Computed values

When KBiO3 (space group Pn-3) is calculated with the study of doping limits (r²SCAN, against HSE06's band edges), the p-type Fermi level limit above Ev is 1.89 eV.